DFT results

Within PBEsol, HfN6TiZr4 in P4mm, no. 99 is found to have a formation energy of -1.90 eV per atom.